- SiO<sub>2</sub>(0001) (α-quartz) with a surface hydroxyl density of 9.7 nm⁻² in the form of geminal silanols, etch step (*O)2SiF2 + HF(g) + NH3(g) → (*O)SiF3 + *OH + NH3(g) (HF breaking the Si-O back bond, with NH3 as the proton's relay), 1.44 nm² cell: ωB97M-V//r2SCAN+rVV10 (remark: r2SCAN+rVV10 missed its lab check on barriers; a barrierless path may exist; a better way to the gas may need less; a higher saddle may lie on the way; the saddle covers only a later part of the step) highest overall barrier between any state and a later state, with the desorption step counted 1.33 eV